At the optB88-vdW level, Ti₃Hf₃Ge₂Si (space group P6̄2m, no. 189) shows a DOS within ~0.2 eV of E_F of 0.547 states/eV per atom.
At the MGGAC level, a two-dimensional crystal of titanium zirconium tantalum selenide (TiZrTaSe₆) (space group R3, no. 146) (2L) shows a DOS within ~0.2 eV of E_F of 0.445 states/eV per atom.